First-principles data

Within MACE-MPA-0 (machine-learned potential), Zr3CdS [Cmcm] is found to have a lowest Γ-point phonon frequency excluding acoustic modes (imaginary reported as negative) of 61.61 cm^-1.

Within PET-OMat-S (machine-learned potential), Sn8PdCoLa4 [Cm] is found to have a lowest Γ-point phonon frequency excluding acoustic modes (imaginary reported as negative) of 33.40 cm^-1.

Within PET-OMat-S (machine-learned potential), Cu9PtAg2Ni3 [Cm] is found to have a lowest Γ-point phonon frequency excluding acoustic modes (imaginary reported as negative) of 59.05 cm^-1.

Al3Co8Mg4Si [Pm-3m] was studied in PBEsol, where its lowest Γ-point phonon frequency excluding acoustic modes (imaginary reported as negative) equals 140.8 cm^-1.